Calculated properties

## film of I4/mmm indium(101) on I4/mcm thallium indium ditelluride (110)
r2SCAN+rVV10 with HSE06 band edges results
remark: this method failed a lab check: a barrier's change between two metals on one substrate
Φ_Bn: 0.224 eV
Φ_Bp: 0.689 eV

## Cmcm YSi(010) on Pm-3m SrZrO3(110)
r2SCAN+rVV10 with HSE06 band edges results
remark: this method failed a lab check: a barrier's change between two metals on one substrate
Φ_Bn: 0.612 eV
Φ_Bp: 4.24 eV

## single-layer MoSSe (Se side down) contacted by cobalt disilicide (111)
r2SCAN+rVV10 with HSE06 band edges results
remark: this method failed a lab check: a barrier's change between two contacts, against spectra
Φ_Bn: 1.37 eV
Φ_Bp: 0.581 eV

## film of P63/mmc niobium diselenide (0001) on I4/mmm Ba4Sb2O(101)
r2SCAN+rVV10 with HSE06 band edges results
remark: this method failed a lab check: a barrier's change between two metals on one substrate
Φ_Bn: 1.11 eV
Φ_Bp: -0.150 eV

## aluminum(111) on top of alumina(100) (β-gallia structure)
r2SCAN+rVV10 with HSE06 band edges results
Φ_Bn: 2.28 eV
experiment: Al on Al2O3: Schottky barrier for electrons = 2 eV (passive or anodic film on its parent metal, in electrolyte, internal photoemission)

## film of Im-3m tungsten(110) on P63/mmc BaAgSb(10-10)
r2SCAN+rVV10 with HSE06 band edges results
remark: this method failed a lab check: a barrier's change between two metals on one substrate
Φ_Bn: 0.543 eV
Φ_Bp: -0.188 eV

## HfGe2 on Ge(001)
r2SCAN with HSE06 band edges results
Φ_Bn: 0.599 eV
Φ_Bp: 0.0533 eV

## Im-3m Ta(110) on Ima2 Ca2Ga2O5(110)
r2SCAN+rVV10 with HSE06 band edges results
remark: this method failed a lab check: a barrier's change between two metals on one substrate
Φ_Bn: 0.377 eV
Φ_Bp: 3.63 eV

## single-layer gallium(II) sulfide contacted by antimony(01-12)
r2SCAN+rVV10 with HSE06 band edges results
remark: this method failed a lab check: a barrier's change between two contacts, against spectra
Φ_Bn: 0.758 eV
Φ_Bp: 2.52 eV

## monolayer HfSe2 on TaN(100)
r2SCAN+rVV10 with HSE06 band edges results
remark: this method failed a lab check: a barrier's change between two contacts, against spectra
Φ_Bn: 0.180 eV
Φ_Bp: 0.956 eV

## monolayer MoSi2N4 on Al(111)
r2SCAN+rVV10 with HSE06 band edges results
remark: this method failed a lab check: a barrier's change between two contacts, against spectra
Φ_Bn: 0.212 eV
Φ_Bp: 2.17 eV

## film of I4/mmm molybdenum disilicide (110) on F-43m zinc selenide (110)
r2SCAN+rVV10 with HSE06 band edges results
remark: this method failed a lab check: a barrier's change between two metals on one substrate
Φ_Bn: 0.966 eV
Φ_Bp: 1.38 eV

## sodium(110) on top of hafnium oxide (111) (baddeleyite structure)
r2SCAN+rVV10 with HSE06 band edges results
Φ_Bn: 0.838 eV

## film of P42/mnm iridium oxide (101) on Pm-3m cesium auride (110)
r2SCAN+rVV10 with HSE06 band edges results
remark: this method failed a lab check: a barrier's change between two metals on one substrate
Φ_Bn: 0.190 eV
Φ_Bp: 0.880 eV

## single-layer molybdenum disulfide contacted by Ti2CCl2
r2SCAN+rVV10 with HSE06 band edges results
remark: this method failed a lab check: a barrier's change between two contacts, against spectra
Φ_Bn: 0.562 eV
Φ_Bp: 1.52 eV

## film of Pnma IrGe(011) on P212121 barium metasilicate (001)
r2SCAN+rVV10 with HSE06 band edges results
remark: this method failed a lab check: a barrier's change between two metals on one substrate
Φ_Bn: 2.45 eV
Φ_Bp: 4.01 eV